First-principles data

## fergusonite gadolinium niobate (110)/cubic boron arsenide (110)
r2SCAN+rVV10 with HSE06 band edges results
remark: 4f levels left out
hole barrier from GdNbO<sub>4</sub> into BAs: -2.34 eV
electron barrier from BAs into GdNbO<sub>4</sub>: 1.09 eV

## hexagonal rhenium(10-11)/tetragonal silver tetrafluoroaurate (101) interface
r2SCAN+rVV10 results
shortest interatomic distance across the interface: 1.96 Å
interfacial dipole energy: -2.14 eV

## substitutional Sb impurity (Ge or Si site) at the Ge-on-Si(110) interface, at a coverage of 1.59 × 10¹⁴ atoms cm⁻²
r²SCAN results
relative energy E<sub>rel</sub> on an interior Si lattice site (main interface site taken as zero): -0.03 eV
ΔE vs. main interface site (Si site, atomic layer 5 of Si): -0.02 eV
solute energy relative to the main interface site (Si site, third atomic layer on the Si side): 0.00 eV
energy for Si-site substitution in the second atomic layer of Si with respect to the main interfacial site: 0.03 eV
relative energy E<sub>rel</sub> on a lattice site in the 1st atomic plane of Si (main interface site taken as zero): 0.05 eV
relative energy E<sub>rel</sub> on a lattice site in the 1st atomic plane of Ge (main interface site taken as zero): 0.02 eV

## GaSb<sub>0.8125</sub>P<sub>0.1875</sub>/indium arsenide heterojunction, (001) orientation, at the in-plane lattice constant of InAs
HSE06 + spin-orbit coupling results
electron barrier from GaSb0.8125P0.1875 into InAs: -0.728 eV
hole barrier from GaSb0.8125P0.1875 into InAs: 0.514 eV
theoretical E<sub>g</sub>(GaSb0.8125P0.1875): 0.515 eV
theoretical E<sub>g</sub>(InAs): 0.300 eV